Calculated properties

RuCoCuAl3 (0 1 0) (space group Amm2), t_film = 4.1 Å by PBEsol => work function 4.76 eV